orthorhombic Ti₂WSi₆ (C222) by r2SCAN => Drude plasma frequency 3.70 eV, vF,rms 5.32 ×10⁵ m/s, λ × ρ0 21.9 ×10⁻¹⁶ Ω m², minimum unscreened plasma frequency 3.51 eV, ħω_p (max) 3.98 eV, figure of merit ρλ along the optimal transport axis 20.6 ×10⁻¹⁶ Ω m²
orthorhombic Pt₃CuAl (Cmcm) by r2SCAN => Drude plasma frequency 5.77 eV, vF,rms 6.85 ×10⁵ m/s, λ × ρ0 10.6 ×10⁻¹⁶ Ω m², minimum unscreened plasma frequency 5.24 eV, ħω_p (max) 6.12 eV, figure of merit ρλ along the optimal transport axis 9.67 ×10⁻¹⁶ Ω m²
monoclinic Sr₂Al₂Ge₂P (C2/m) by r2SCAN => reflectivity for light of wavelength 450 nm 44 %, reflectivity for light of wavelength 550 nm 40 %, reflectivity for light of wavelength 633 nm 42 %, reflectivity for light of wavelength 650 nm 43 %
KLuBeS3 (Cmcm) by r2SCAN => energy offset between the first and second valence bands 0.00 eV
orthorhombic YTiS₃ (Pnma) by r2SCAN => ρλ figure of merit along the worst transport axis 210 ×10⁻¹⁶ Ω m², transport spin polarization Pt 100 %
ZrPd6Cu5 (Cmmm) by r2SCAN => average atomic basin volume of zirconium from Bader analysis 12.0 Å3, average atomic basin volume of palladium from Bader analysis 16.4 Å3, average atomic basin volume of copper from Bader analysis 11.6 Å3
tetragonal FeNiIrZn (I4̄m2) by r2SCAN => V/N 12.6 Å³ per atom
monoclinic KFeBP₂O₈(OH) (P2₁/c) by r2SCAN+U => stiffness coefficient c11 101 GPa, stiffness coefficient c12 21.3 GPa, stiffness coefficient c13 35.4 GPa, stiffness coefficient c22 59.7 GPa, stiffness coefficient c23 31.3 GPa, stiffness coefficient c33 118 GPa
monoclinic AgGaO(SO₄) (C2/c) by r2SCAN => electron effective mass m* 0.42 m₀
monoclinic FeCo₆Ga₃ (P2₁/m) by r2SCAN => electric field gradient (EFG) Vzz at iron nuclei 1.53 ×10²¹ V/m², electric field gradient asymmetry η at the iron nucleus 0.13
FeCo4Al (C2/m) by r2SCAN + spin-orbit coupling => magnetic anisotropy constant K 0.39 MJ/m³, magnetic anisotropy ΔE 0.033 meV per magnetic atom, magnetocrystalline anisotropy field μ₀H_A 0.60 T, magnetic hardness parameter κ 0.43, upper bound on (BH)_max 498 kJ/m³, spin magnetization 1.64 T
monoclinic C₁₂H₁₀CdCl₂N₆S₂ (P2/c) by r2SCAN+rVV10 => electron effective mass along c 1.3 m₀, effective electron mass in the b direction 4.2 m₀